PBEsol ΔSCF on r2SCAN geometries predicts that a Ti atom (bonded to 5 N at 2.08 to 2.17 Å and 1 O at 2.09 Å; bonded to the added O; 4.4 Å into the electrode from the electrode's other outer plane) at interstitial O (2.4 Å into the electrode from the electrode's outer plane) in a stack of monoclinic HfO2(010) between TiN(001) electrodes with 7.5 more O per nm² (remark: atoms' shifts narrowly missed their lab check; one small model of the interface; includes a wider rearrangement of the stack) has an E_B(Ti 2p, with defect) − E_B(Ti 2p, same atom without defect) of 0.11 eV, a contribution of initial-state effects to the titanium 2p XPS shift compared with the same atom without the defect of 0.18 eV and a final-state contribution to the Ti 2p core-level shift relative to the same atom without the defect of -0.07 eV.

PBEsol ΔSCF on r2SCAN geometries predicts that a Ti atom (bonded to 1 H at 1.76 Å and 6 N at 2.12 to 2.20 Å; bonded to the added H; 4.2 Å into the electrode from the electrode's outer plane against the amorphous HfO2) at interstitial H (3.2 Å into the electrode from the electrode's outer plane against the amorphous HfO2) in a stack of TiN(001)/a-HfO2/a-SiO2/TiN(001) with 1.7 nm⁻² of excess O (remark: atoms' shifts narrowly missed their lab check; one small model of the interface; the stack has a lower, rebuilt form) has an E_B(Ti 2p, with defect) − E_B(Ti 2p, same atom without defect) of -0.04 eV, a contribution of initial-state effects to the titanium 2p XPS shift compared with the same atom without the defect of -0.04 eV and a final-state contribution to the Ti 2p core-level shift relative to the same atom without the defect of 0.00 eV.

r2SCAN ΔSCF predicts that Ti on Si's site next to interstitial F in 4H-SiC (P63mc) (4H polytype, charge -1, on the Si site with 4 C at 1.89 to 1.90 Å, atom: Ti with 1 F at 1.92 Å and 4 C at 2.02 to 2.06 Å, part of the defect) (remark: such values missed their lab check, which had only other elements) has a Ti 2p BE shift referenced to the titanium-on-silicon defect with charge 0 of -0.40 eV, a Ti 2p initial-state CLS vs. Ti_Si (q = 0) of -0.38 eV and a final-state contribution to the Ti 2p core-level shift relative to Ti on the Si site in charge state 0 of -0.02 eV.

HSE06 ΔSCF on r2SCAN geometries predicts that the B_{Si}-Ti_{Si} associate in beta-Si3N4 (charge -1, atom: Ti with 5 N at 1.85 to 2.77 Å, part of the defect) (remark: such values missed their lab check, which had only other elements) has a Ti 2p BE shift referenced to the titanium-on-silicon defect with charge 0 of -0.61 eV.

HSE06 ΔSCF on r2SCAN geometries predicts that the point defect Cr_{Ti} in antiferrodistortive SrTiO3 (charge +2, atom: Ti with 6 O at 1.82 to 2.21 Å, 3.9 Å from the defect) (remark: such values missed their lab check, which had only other elements; metastable, as the same atoms form a lower defect) has a change in titanium 2p binding energy from its perfect-crystal value of -0.10 eV.

PBEsol ΔSCF on r2SCAN geometries gives a Ti atom (bonded to 5 N at 2.04 to 2.15 Å and 1 O at 2.23 Å; bonded to the added O; 2.3 Å into the electrode from the electrode's outer plane that the polarization points towards) at O on N's site (3.5 Å into the electrode from the electrode's outer plane that the polarization points towards) in a stack of orthorhombic Hf0.5Zr0.5O2 between TiN(111) electrodes with 5.6 more O per nm² (remark: atoms' shifts narrowly missed their lab check; one small model of the interface; the oxide has a head-to-head domain wall) an E_B(Ti 2p, with defect) − E_B(Ti 2p, same atom without defect) of -0.05 eV, a contribution of initial-state effects to the titanium 2p XPS shift compared with the same atom without the defect of -0.04 eV and a final-state contribution to the Ti 2p core-level shift relative to the same atom without the defect of -0.01 eV.

HSE06 ΔSCF on r2SCAN geometries gives Al on Si's site next to Ti on Hf's site in HfSiO4 (I41/amd) (charge -1, atom: Ti with 8 O at 1.89 to 2.29 Å, part of the defect) (remark: such values missed their lab check, which had only other elements) a Ti 2p BE shift referenced to the titanium-on-hafnium defect with charge 0 of -0.53 eV.

HSE06 ΔSCF on r2SCAN geometries gives Ge on Zr's site next to Ti on Zr's site in monoclinic ZrO2 (P21/c) (charge 0, atom: Ti with 6 O at 1.84 to 2.31 Å, part of the defect) (remark: such values missed their lab check, which had only other elements) a Ti 2p BE shift referenced to the titanium-on-zirconium defect with charge 0 of -0.15 eV.

PBEsol ΔSCF on r2SCAN geometries predicts that a Ti atom (bonded to 5 N at 2.11 to 2.16 Å and 1 Si at 2.78 Å; 1.9 Å from the defect's centre; in the electrode's outer plane) at an O vacancy (1.9 Å into the amorphous SiO2 from the electrode's outer plane) in a stack of TiN(001)–amorphous SiO2–TiN(001) junction with O added at an areal density of 1.7 nm⁻² (remark: atoms' shifts narrowly missed their lab check; one small model of the interface) has an E_B(Ti 2p, with defect) − E_B(Ti 2p, same atom without defect) of -0.43 eV, a contribution of initial-state effects to the titanium 2p XPS shift compared with the same atom without the defect of -0.32 eV and a final-state contribution to the Ti 2p core-level shift relative to the same atom without the defect of -0.11 eV.